Within HISS, V_O near the SiO2/Ge(001) interface (2.8 Å into the amorphous SiO2 from interface 2, at a site bonded to 2 Si, Fermi level at the VBM of Ge, against O2 molecules) (remark: one site in one model; not checked against measurements) is found to have an E^f (q = +1) of 7.45 eV and an E^f (q = 0) of 5.80 eV.
Within DD-PBE0 on HSE06 geometries, Ga on As's site next to a vacancy of As in zinc-blende GaAs in F-43m (charge +2, spin 1/2, about Cs symmetry, nucleus: As with 4 Ga at 2.43 to 2.46 Å, 4.02 Å from the atom with the most spin, mean of 2 alike) (remark: probably depends on the cell's size; the isotropic part lacks core polarization) is found to have a ⁷⁵As isotropic hyperfine coupling constant a_iso of 4.34 MHz and a ⁷⁵As anisotropic HFCC (A∥ − A_iso)/2 of 9.52 MHz.